Ta (space group Im-3m), in uniaxial strain normal to (110), lateral lattice held by r2SCAN meta-GGA (remark: past the first instability in r2SCAN) -> distance between the Ta-Ta neighbours that the load stretches most (at 9% tensile strain) 3.034 Å, distance between the Ta-Ta neighbours that the load stretches most (at 12% tensile strain) 3.093 Å, distance between the Ta-Ta neighbours that the load stretches most (at 15% tensile strain) 3.153 Å, distance between the Ta-Ta neighbours that the load stretches most (at 18% tensile strain) 3.213 Å, distance between the Ta-Ta neighbours that the load stretches most (at 21% tensile strain) 3.273 Å, distance between the Ta-Ta neighbours that the load stretches most (at 24% tensile strain) 3.334 Å